Crystal	Case	Theory	Remark	+2/+1 trap level above the valence band edge of 4H-SiC [eV]	0/-1 trap level above the valence band edge of 4H-SiC [eV]	-1/-2 trap level above the valence band edge of 4H-SiC [eV]
C dangling bond (backed by three C, a C on a Si site of the top layer) with N in place of the C near the interface of SiO2 on the polar faces of 4H-SiC (model 4)	in the 4H-SiC, 1.1 Å away from interface 1 with SiO2, Si face (0001)	DFT-HSE06	one site in one model; one charge is only metastable; this method missed its lab check	-0.38	3.35	3.44